With DFT-r2SCAN, we obtain for O diffusion along the Σ19 (116)[1-10] symmetric tilt grain boundary in bcc Mo (remark: this method missed its lab check) an energy penalty for substitutional occupancy by O relative to its most stable state there of 1.00 eV and an E(O_i) − E(most stable O state there) of 0.00 eV. With RPBE, we obtain for O diffusion along the W(110)/N-terminated TiN(111) coincidence interface (matched at 14:13 surface cells, rotated by 0.8°, TiN strained by 0.8% and -2.2%) (remark: the same calculation in r2SCAN missed its lab check; an idealized interface) an energy penalty for substitutional occupancy by O relative to its most stable state there of 0.00 eV and an E(O_i) − E(most stable O state there) of 0.28 eV.